## orthorhombic Zr2NbAl (Cmcm)
r²SCAN results
Nb NQCC (absolute value): 17.6 MHz
maximum niobium nuclear quadrupole resonance (NQR) frequency: 2.90 MHz
main component V_zz of the EFG tensor at Al: -0.37 ×10²¹ V/m²
asymmetry parameter of the electric field gradient at Al: 0.14
Al NQCC (absolute value): 1.30 MHz
maximum aluminum nuclear quadrupole resonance (NQR) frequency: 0.390 MHz

## YAg2Au4Al (R-3m)
r²SCAN results
Al NQCC (absolute value): 5.69 MHz
maximum aluminum nuclear quadrupole resonance (NQR) frequency: 1.71 MHz

## Zr2CoRu5B2 (P4/mbm)
r²SCAN results
Co NQCC (absolute value): 21.2 MHz
maximum cobalt nuclear quadrupole resonance (NQR) frequency: 4.54 MHz
main component V_zz of the EFG tensor at B: 0.16 ×10²¹ V/m²
asymmetry parameter of the electric field gradient at B: 0.10
B NQCC (absolute value): 0.154 MHz
maximum boron nuclear quadrupole resonance (NQR) frequency: 0.077 MHz

## monoclinic CaCuVTe3 (P2_1/m)
r²SCAN+rVV10 results
Cu NQCC (absolute value): 6.46 MHz
maximum copper nuclear quadrupole resonance (NQR) frequency: 3.27 MHz
main component V_zz of the EFG tensor at V: 1.94 ×10²¹ V/m²
asymmetry parameter of the electric field gradient at V: 0.59
V NQCC (absolute value): 2.44 MHz
maximum vanadium nuclear quadrupole resonance (NQR) frequency: 0.504 MHz

## tetragonal HfTiAs (I4/mmm)
r²SCAN results
Ti NQCC (absolute value): 19.9 MHz
maximum titanium nuclear quadrupole resonance (NQR) frequency: 4.27 MHz
main component V_zz of the EFG tensor at As: 1.75 ×10²¹ V/m²
asymmetry parameter of the electric field gradient at As: 0.00
As NQCC (absolute value): 13.1 MHz
maximum arsenic nuclear quadrupole resonance (NQR) frequency: 6.57 MHz

## Rh5ZnB2 (Immm)
r²SCAN results
B NQCC (absolute value): 0.429 MHz
maximum boron nuclear quadrupole resonance (NQR) frequency: 0.215 MHz

## ScCo2Ni4 (I4/mmm)
r²SCAN results
Co NQCC (absolute value): 36.1 MHz
maximum cobalt nuclear quadrupole resonance (NQR) frequency: 7.73 MHz
main component V_zz of the EFG tensor at Ni: -2.98 ×10²¹ V/m²
asymmetry parameter of the electric field gradient at Ni: 0.72
Ni NQCC (absolute value): 11.7 MHz
maximum nickel nuclear quadrupole resonance (NQR) frequency: 6.32 MHz

## orthorhombic LaCu2Al10 (Fmmm)
r²SCAN results
Cu NQCC (absolute value): 9.77 MHz
maximum copper nuclear quadrupole resonance (NQR) frequency: 4.90 MHz

## orthorhombic CuMo3O10·H2O (Pnma)
r²SCAN+U results
H NQCC (absolute value): 0.259 MHz
maximum hydrogen nuclear quadrupole resonance (NQR) frequency: 0.202 MHz

## tetragonal TiNiRhIn (I-4m2)
r²SCAN results
Ni NQCC (absolute value): 16.3 MHz
maximum nickel nuclear quadrupole resonance (NQR) frequency: 8.17 MHz
main component V_zz of the EFG tensor at Rh: -4.61 ×10²¹ V/m²
asymmetry parameter of the electric field gradient at Rh: 0.00
main component V_zz of the EFG tensor at In: 1.60 ×10²¹ V/m²
asymmetry parameter of the electric field gradient at In: 0.00

## tetragonal HfZr2Sn2 (P4/mbm)
r²SCAN results
Zr NQCC (absolute value): 4.07 MHz
maximum zirconium nuclear quadrupole resonance (NQR) frequency: 1.21 MHz
main component V_zz of the EFG tensor at Sn: 9.10 ×10²¹ V/m²
asymmetry parameter of the electric field gradient at Sn: 0.41

## orthorhombic Ta2MoMn (Pmma)
r²SCAN results
Mn NQCC (absolute value): 11.6 MHz
maximum manganese nuclear quadrupole resonance (NQR) frequency: 3.26 MHz

## orthorhombic Na2LiInBr4 (Cmcm)
r²SCAN+rVV10 results
Li NQCC (absolute value): 0.0082 MHz
maximum lithium nuclear quadrupole resonance (NQR) frequency: 0.0043 MHz
main component V_zz of the EFG tensor at In: 1.06 ×10²¹ V/m²
asymmetry parameter of the electric field gradient at In: 0.96
In NQCC (absolute value): 19.7 MHz
maximum indium nuclear quadrupole resonance (NQR) frequency: 3.03 MHz

## monoclinic K2ThBr6 (P2_1/c)
r²SCAN+rVV10 results
Th NQCC (absolute value): 363 MHz
maximum thorium nuclear quadrupole resonance (NQR) frequency: 103 MHz

## tetragonal CaIr2ZnSi (P4/nmm)
r²SCAN results
Zn NQCC (absolute value): 2.27 MHz
maximum zinc nuclear quadrupole resonance (NQR) frequency: 0.682 MHz
main component V_zz of the EFG tensor at Si: -2.57 ×10²¹ V/m²
asymmetry parameter of the electric field gradient at Si: 0.00

## triclinic C28H28CoN2O12 (P-1)
r²SCAN+rVV10 results
Co NQCC (absolute value): 112 MHz
maximum cobalt nuclear quadrupole resonance (NQR) frequency: 23.9 MHz